[AM05] Al4Ba [I4/mmm] (remark: doubtful: it includes the strain energy of another functional's geometry): formation energy = -0.21 eV per atom; vs observed: formation enthalpy = -0.243 eV/atom (298 K)
[PBEsol] Pb4TeSSe2 [P21/m], 2 + 2 superlattice: formation energy = -0.49 eV per atom
[LDA] MoTiC [P3m1]: formation energy = -0.51 eV per atom
[optB86b-vdW] PdPtGe2 [Pmc2_1] (remark: doubtful: it includes the strain energy of another functional's geometry): formation energy = -0.46 eV per atom
[MACE-MPA-0 (machine-learned potential)] PdPtGeSi [P21], 2 + 2 superlattice: formation energy = -0.54 eV per atom
[PBE] Al2AsP [Pmmn], 4 + 4 superlattice: formation energy = -0.27 eV per atom
[r2SCAN+D3(BJ)] InTe, nanosheet (remark: doubtful: it includes the strain energy of another functional's geometry): formation energy = -0.39 eV per atom
[LDA] WGeSi [I4mm]: formation energy = -0.18 eV per atom
[revPBE] chalcopyrite CdGeAs2 (remark: doubtful: it includes the strain energy of another functional's geometry): formation energy = -0.09 eV per atom; vs observed: formation enthalpy = -64.8 kJ/mol
[LDA] Zn3CdSeSTe2 [P3m1], 2 + 2 superlattice: formation energy = -0.46 eV per atom
[SevenNet-l3i5 (machine-learned potential)] Mg2TeSe [P4/nmm], 4 + 4 superlattice: formation energy = -0.99 eV per atom
[PBE] VMgAsP [P-3m1], 4 + 4 superlattice: formation energy = -0.43 eV per atom
[PBE] Mo3Ir [Pm-3n]: formation energy = -0.10 eV per atom
[MS2] cubic CsPbBr3 [Pm-3m] (remark: doubtful: it includes the strain energy of another functional's geometry): formation energy = -1.41 eV per atom
[MS2] CuGeO2 [P3m1] (remark: doubtful: it includes the strain energy of another functional's geometry): formation energy = -0.57 eV per atom
[PBEsol] Sn2WZrSe4S4 [P2], 2 + 2 superlattice (remark: doubtful: it includes the strain energy of another functional's geometry): formation energy = -0.60 eV per atom
[LDA] NiMnCd2O4 [P3m1], 1 + 1 superlattice (remark: not the ground state): formation energy = -0.99 eV per atom
[PET-OMat-S (machine-learned potential)] SnBiSbTe4, sheet (remark: doubtful: it includes the strain energy of another functional's geometry): formation energy = -0.21 eV per atom
[WC] Mg2PI [R3m] (remark: doubtful: it includes the strain energy of another functional's geometry): formation energy = -0.67 eV per atom
[SevenNet-l3i5 (machine-learned potential)] Co2Ir2PtRu [Pm], 1 + 1 superlattice: formation energy = 0.03 eV per atom
[rev-vdW-DF2] GaS, sheet: formation energy = -0.70 eV per atom
[LDA] BaP2 [P6/mmm] (remark: doubtful: it includes the strain energy of another functional's geometry): formation energy = -0.72 eV per atom
[r2SCAN] Li2SeO3 [Cc] (remark: doubtful: it includes the strain energy of another functional's geometry): formation energy = -1.65 eV per atom; vs observed: Li2SeO3 (phase not stated): formation enthalpy = -1031.8 kJ/mol (298 K, solution calorimetry)
[TPSS] SnZrSi4C2Ge4 [Pmm2], 2 + 2 superlattice (remark: doubtful: it includes the strain energy of another functional's geometry): formation energy = 0.23 eV per atom
[PBEsol] 2H-ScCuO2 [P6_3/mmc]: formation energy = -2.43 eV per atom
[PET-OMat-S+D3(BJ) (machine-learned potential)] CdCl2, nanosheet: formation energy = -1.30 eV per atom
[optB88-vdW] MnP-type PdSi [Pnma] (remark: doubtful: it includes the strain energy of another functional's geometry): formation energy = -0.45 eV per atom; vs observed: formation enthalpy = -57.8 kJ/mol
[PBE] Nb2TaHfC4 [P-6m2], 2 + 2 superlattice: formation energy = -0.54 eV per atom
[r2SCAN] ZrSc2As2Se2 [Pmmm] (remark: doubtful: it includes the strain energy of another functional's geometry): formation energy = -1.47 eV per atom
[MACE-MPA-0 (machine-learned potential)] PtSe2, nanosheet (remark: doubtful: it includes the strain energy of another functional's geometry): formation energy = -0.36 eV per atom
[PW91] MoTiN2 [P-6m2] (remark: doubtful: it includes the strain energy of another functional's geometry): formation energy = -1.03 eV per atom
[SevenNet-0 (machine-learned potential)] CdAlGaS4 [P2], 2 + 2 superlattice: formation energy = -0.84 eV per atom